Calculated properties

HSE06 predicts that an As-vacancy defect close to the Al2O3-on-InAs(001) interface (InAs termination: In) (2.0 Å into the InAs from interface 1, the upper cation-terminated (001) face of InAs against Al2O3, at a site bonded to 4 In, Fermi level at the VBM of InAs, against grey As) (remark: one site in one model; includes a wider rearrangement of the stack; the defect moves or rebonds away from this site; not checked against measurements) has a defect formation energy in charge state -1 of 2.89 eV. RPBE//rev-vdW-DF2 predicts that NH2NH adsorbed on Rh(211) precovered with 5.6 Cl per nm² (1.07 nm² cell) (remark: the same calculation in rev-vdW-DF2 missed its lab check on clean surfaces) has a formation energy ΔEf with respect to gaseous NH3 and H2 of 1.75 eV and an adsorption energy difference from the bare surface (positive if weaker) of 0.45 eV.